First-principles data

Q: What does HSE06 give for an Au3Sn2Sb2(110) slab [C2/m] (12.1 Å thick) (remark: doubtful: it includes the strain energy of another functional's geometry)?
A: The surface energy is 0.5 J m-2.

Task: estimate the AM05 result for the (11-20) surface of Sn3P4 [R-3m] (10.2 Å film) (remark: doubtful: it includes the strain energy of another functional's geometry).
Answer: surface energy 0.5 J m-2